DFT results

orthorhombic KBiZr₂O₆ [Amm2, No. 38] | PBEsol | electron band mass 1.01 m0
chalcopyrite magnesium silicon phosphide [I4̄2d, No. 122], -1.6% uniaxial deformation along [001] | PBE | electron band mass 0.36 m0
monoclinic sodium chromite (NaCrO₂) [C2/m, No. 12] | PBEsol | electron band mass 1.62 m0
trigonal ordered Ga₀.₁₂₅Al₀.₈₇₅N [P3m1, No. 156], (0001) plane strained biaxially by -2.25% | PBE | electron band mass 0.33 m0